Computed values

compound, symmetry, case, theory, remark, result
"unsupported MgO(110) film (NaCl structure, Fm-3m, 12 cation layers)", -, adsorbate-free, one-shot HSE06 on r2SCAN+rVV10 orbitals and geometries, this method missed its lab check; the k-mesh can miss a band edge, mean bulk-based ionization potential (IP) of the top and bottom surfaces 6.62 eV
reaction 13 Al(CH3CH(CH2)CH3)3(g) + 9/2 [Cu(Me-amd)]2(g) → Cu9Al4(s) + 9 Al(CH3CH(CH2)CH3)2(Me-amd)(g) + 21 CH3C(CH2)CH3(g) + 21/2 H2(g), -, "Me-amd: N,N'-dimethylacetamidinate", optB88-vdW//rev-vdW-DF2, "this method missed its lab check, putting depositions too far uphill", "electronic reaction energy ΔEr -5.71 eV; ΔrG at 200 °C, pi = 1 bar for every gas -25.00 eV; ΔrG at 300 °C, pi = 1 bar for every gas -28.41 eV; ΔrG at 400 °C, pi = 1 bar for every gas -31.85 eV"
atomic O adsorbed on Rh(111) precovered with 1.3 acac per nm², -, "1.57 nm² cell, acac: acetylacetonate", RPBE//rev-vdW-DF2, the same calculation in rev-vdW-DF2 missed its lab check on clean surfaces; the clean surface's cell may differ in width, weakening of adsorption relative to the clean surface (positive if weaker) 0.03 eV
Zr5AgIn3, P6_3/mcm, r2SCAN-relaxed structure, r2SCAN + Boltzmann transport with a constant mean free path, not checked against measurements, transverse orbital magnetoresistance Δρ/ρ at Bλ = 100 T nm (averaged over three axes) 5.9 %; transverse orbital magnetoresistance Δρ/ρ at Bλ = 1000 T nm (averaged over three axes) 110 %; orbital Δρ∥/ρ0 averaged over three axes at Bℓ = 100 T·nm 3.5 %; orbital Δρ∥/ρ0 averaged over three axes at Bℓ = 1000 T·nm 46 %
surface decomposition of RuCl(CO)2* to Ru(CO)2* + Cl* on the Al termination of RuAl(100), -, -, r2SCAN+rVV10//rev-vdW-DF2, this method puts whole depositions too far uphill, ΔE of reaction with adsorbates at infinite separation -0.25 eV
intergranular Al in bcc Mo (Σ19 (116)[1-10] symmetric tilt boundary), -, "substituted for Mo, areal solute concentration 1.63 atoms/nm²", LAK + Landauer transport, the same calculation in r2SCAN missed its lab check on pure metals' clean boundaries; may not be converged, increase in resistance-area product over the clean boundary 0.058 fΩ m²; area-normalized resistance 0.954 fΩ m²; mean electron reflection probability 53.2 %; Landauer conductance per unit area 0.5572 ×10¹⁵ S/m²
gas-phase dissociative ionization e⁻ + SiI(NMe2)3 → Si(NMe2)3⁺ + I + 2 e⁻, -, -, ωB97M-V//ωB97X-D3(BJ), not checked against measurements, 0 K thermochemical limit for the reaction 8.39 eV
isolated system of one neutral fluorine atom and one neutral manganese atom, -, "vs. Ecm, classical scattering on the repulsive part of V(r), lowest state found", scalar-relativistic Hartree-Fock, not checked against measurements, momentum-transfer cross section at 100 eV 2.29 Å²; momentum-transfer cross section at 300 eV 1.25 Å²; momentum-transfer cross section at 1000 eV 0.621 Å²; momentum-transfer cross section at 3000 eV 0.272 Å²